Calculated properties

CON6 (space group Pnma); r2SCAN+rVV10; lattice energy: 68.0 kJ/mol